At the r2SCAN+rVV10 level, a single Cu adatom on graphene shows a distance to the nearest C atom (at its lowest site) of 2.15 Å, a height above the clean surface's outermost atom (at its lowest site) of 2.11 Å, a Bader charge (at its lowest site) of 0.12 e and a magnitude of its Hirshfeld spin moment (at its lowest site) of 0.77 μB.